{"compound": "ordered CuScSe1.75S0.25", "space_group": "Imm2, no. 44", "system": "on the lattice of Cu4In4Se7S", "method": "PBEsol", "directionally averaged hole effective mass (harmonic mean) [m_e]": 1.001}
{"compound": "CdGeO2", "space_group": "Cm, no. 8", "method": "rev-vdW-DF2", "remark": "doubtful: it relaxed to a cell whose proportions differ from the given one's by over 8%", "directionally averaged hole effective mass (harmonic mean) [m_e]": 0.913}
{"compound": "K5CuSb2", "space_group": "R-3m, no. 166", "method": "r2SCAN", "remark": "doubtful", "directionally averaged hole effective mass (harmonic mean) [m_e]": 1.132}
{"compound": "Cu3TaS3Te", "space_group": "R3m", "method": "rev-vdW-DF2", "directionally averaged hole effective mass (harmonic mean) [m_e]": 0.636}
{"compound": "C2N2S2Se", "space_group": "Pnma, no. 62", "system": "at 0.5 GPa", "method": "r²SCAN+D4", "directionally averaged hole effective mass (harmonic mean) [m_e]": 2.114}
{"compound": "tetrachlorogermane", "space_group": "C2/c, no. 15", "method": "rev-vdW-DF2", "remark": "doubtful", "directionally averaged hole effective mass (harmonic mean) [m_e]": 4.031}
{"compound": "Sc3SbIn2F14", "space_group": "Imm2, no. 44", "method": "PBEsol", "directionally averaged hole effective mass (harmonic mean) [m_e]": 1.452}
{"compound": "HfPt2S6", "space_group": "C2/m, no. 12", "method": "r²SCAN+rVV10", "directionally averaged hole effective mass (harmonic mean) [m_e]": 1.750}
{"compound": "In3GaAl6As6Sb4", "space_group": "C2", "system": "-1% uniaxial strain along [100]", "method": "r2SCAN", "directionally averaged hole effective mass (harmonic mean) [m_e]": 0.178, "energy relative to the unstrained structure [meV/atom]": 0.537, "uniaxial stress (+ tensile, − compressive) [GPa]": -0.623}
{"compound": "Ag3Cd2PO6", "space_group": "C2/m, no. 12", "method": "r2SCAN", "remark": "doubtful", "directionally averaged hole effective mass (harmonic mean) [m_e]": 1.573}
{"compound": "CuGaSTe", "space_group": "Cc", "method": "r2SCAN", "directionally averaged hole effective mass (harmonic mean) [m_e]": 0.288, "modulus of rigidity (Hill average) [GPa]": 33.11, "VRH-averaged elastic modulus E [GPa]": 85.36, "isotropic Poisson ratio (VRH)": 0.289, "speed of sound (longitudinal, polycrystalline) [km/s]": 4.554}
{"compound": "MgBe3Se4", "space_group": "P-43m, no. 215", "system": "+1.5% biaxial strain in the (001) plane", "method": "rSCAN", "directionally averaged hole effective mass (harmonic mean) [m_e]": 0.496, "energy relative to the unstrained structure [meV/atom]": 2.785, "⟨σ∥⟩ (tension positive) [GPa]": 1.558}
{"compound": "LiMg2AlSe4", "space_group": "I-4", "method": "PBEsol", "remark": "doubtful", "directionally averaged hole effective mass (harmonic mean) [m_e]": 0.582}
{"compound": "ordered Hf0.25Zr0.75S1.5Se0.5", "space_group": "P3m1, no. 156", "method": "optB88-vdW", "remark": "doubtful: the gap is so narrow that the bands may be inverted", "directionally averaged hole effective mass (harmonic mean) [m_e]": 0.252}
{"compound": "ordered In0.5Al0.5BN2", "space_group": "I-42m, no. 121", "method": "r2SCAN", "remark": "doubtful", "directionally averaged hole effective mass (harmonic mean) [m_e]": 0.624}
{"compound": "PbSrSTe", "space_group": "R3m", "method": "r²SCAN+rVV10", "directionally averaged hole effective mass (harmonic mean) [m_e]": 0.487}
{"compound": "BaScAgSe3", "space_group": "P21/m, no. 11", "system": "+1.6% biaxial strain in the (001) plane, other dimensions held", "method": "PBEsol", "directionally averaged hole effective mass (harmonic mean) [m_e]": 0.440, "energy relative to the unstrained structure [meV/atom]": 4.008, "⟨σ∥⟩ (tension positive) [GPa]": 1.635}
{"compound": "AgHgS", "space_group": "Ima2, no. 46", "method": "SCAN+rVV10", "directionally averaged hole effective mass (harmonic mean) [m_e]": 1.079, "median energy of optical transitions [eV]": 3.756}
{"compound": "ScZrTaO6", "space_group": "P-31c", "system": "on the lattice of ScTiTaO6", "method": "TPSS", "directionally averaged hole effective mass (harmonic mean) [m_e]": 1.126}
{"compound": "Zn5CdS2Se4", "space_group": "P1, no. 1", "method": "LDA", "directionally averaged hole effective mass (harmonic mean) [m_e]": 0.251}
{"compound": "ordered CdS0.25Se0.5Te0.25", "space_group": "I-42m, no. 121", "method": "LDA", "directionally averaged hole effective mass (harmonic mean) [m_e]": 0.153}
{"compound": "MgLi2SnS4", "space_group": "I-42m", "method": "r²SCAN-L", "remark": "doubtful", "directionally averaged hole effective mass (harmonic mean) [m_e]": 0.818}
{"compound": "NaInHfF6", "space_group": "P312, no. 149", "system": "+3% biaxial strain in the (10-10) plane", "method": "HSE06", "remark": "doubtful", "directionally averaged hole effective mass (harmonic mean) [m_e]": 2.042}
{"compound": "C6H12N2S4", "space_group": "P-1", "method": "PBEsol+D3", "remark": "doubtful", "directionally averaged hole effective mass (harmonic mean) [m_e]": 3.584}